Task: estimate the r2SCAN+rVV10 result for Cu_Si (site 2 of 3) in orthorhombic BaSi₂ (on 1 of 16 sublattice sites) (remark: doubtful).
Answer: net magnetic moment of the simulation cell (spin only) 0.333 μ_B and maximum spin magnetic moment on a single atom 0.025 μ_B

Q: What does DFT-HSE06 give for Va_O[0] (4-fold site) in BaPbHgO₂Br₂ in Cm (28-site supercell, all Δμ = 0 relative to the elemental phases)?
A: The ΔEf is 2.49 eV.

Q: What does DFT-PBEsol give for Zr₄Co in Ibam?
A: The calculated bandgap energy is 0.00 eV.

Q: What does DFT-r2SCAN give for the (1 0 0) Ti₄CO₅ surface in C2/m (slab thickness = 12.2 Å)?
A: The N(E) within ~0.2 eV of EF is 0.329 states/eV per atom.

Task: estimate the DFT-PBEsol result for As_P in V₃P in Pm-3n (on 1 of 8 sublattice sites).
Answer: energy of substitution 0.92 eV

Task: estimate the DFT-PBEsol result for Cl_O (site 3 of 3) in Ca₃SiO₅ in P6₃mc (on 1 of 20 sublattice sites).
Answer: energy of substitution 5.00 eV

Task: estimate the DFT-r2SCAN result for Ag₇In₆ in R-3m.
Answer: calculated bandgap energy 0.00 eV

Task: estimate the HISS result for the (1 1 0) BaCa surface in P4/nmm (slab thickness = 9.9 Å) (remark: doubtful: it includes the strain energy of another functional's geometry).
Answer: γ_surf 0.38 J/m²

Task: estimate the r2SCAN-L result for Sc₆In₂N in Fm-3m (remark: doubtful: it includes the strain energy of another functional's geometry).
Answer: ΔEf -0.77 eV atom⁻¹

Q: What does DFT-PBEsol give for CaLaTi₂O₆ in R32?
A: The cell parameter a is 5.491 Å and the unit-cell parameter c is 13.29 Å.

Task: estimate the WC result for a (100) surface slab of ZrAuCu (roughly 8 Å in thickness, outermost Au sites occupied by Ag).
Answer: work function 3.53 eV

Task: estimate the r2SCAN+D3(BJ) result for Ta₄NbWP₆ in Imm2.
Answer: N(E) within ~0.4 eV of EF 0.223 states/eV per atom